Computed values

alpha-beryllia, gap: HSE06
functional: the Bethe-Salpeter equation (on r2SCAN's bands, from HSE06's gap)
first optically allowed excitonic transition energy (using the HSE06 bandgap): 8.83 eV

betaII-trilithium vanadate, gap: HSE06
functional: the Bethe-Salpeter equation (on r2SCAN's bands, from HSE06's gap)
first optically allowed excitonic transition energy (using the HSE06 bandgap): 3.31 eV